Compound & Symmetry & System & Method & DOS within ~0.2 eV of E$_{F}$ [states/eV per atom] \\
\hline
InVCGe & R3m & sheet, 2 layers & rev-vdW-DF2 & 0.413 \\